Calculated properties

Calculations on a Zn atom (bonded to 4 O; 2.88 Å from the defect) at an O vacancy holding one H (charge +1; as H on metal; the missing O was bonded to 2 In, 1 Ga and 1 Zn; nearest metals Ga at 1.6 Å, Zn at 2.0 Å, In at 2.2 Å, In at 2.6 Å and Zn at 3.3 Å) in amorphous InGaZnO4 (cooled at 3 K/ps) with HSE06 on r²SCAN geometries (remark: such values missed their lab check; a learned potential made the glass) yield a ⁶⁷Zn NQCC (C_Q) of 17.0 MHz.